DFT results

- Al$_{3}$PAs$_{2}$ [P6$_{3}$mc]: MACE-MPA-0 (machine-learned potential) volume 22.5 Å3/atom
- Cs$_{2}$PdTe$_{2}$ [C2/m]: TPSS volume 39.5 Å3/atom